First-principles data

According to DFT-r2SCAN, the neutral Co_{Fe} defect (site 1 of 2) in Co4Fe3 (I4/mmm) (35-atom simulation cell) has a density of states within about 0.4 eV of the Fermi energy of 0.494 states/eV per atom, a spin polarisation near the Fermi level of -47.39 %, a total spin moment ms of the cell of 79.66 μB and a maximum local spin moment of 3.066 μB.

According to SOGGA11, Ni3Pd4Co7 (P3m1) has a density of states within about 0.4 eV of the Fermi energy of 1.254 states/eV per atom, a spin polarisation near the Fermi level of -53.26 % and a maximum local spin moment of 1.787 μB.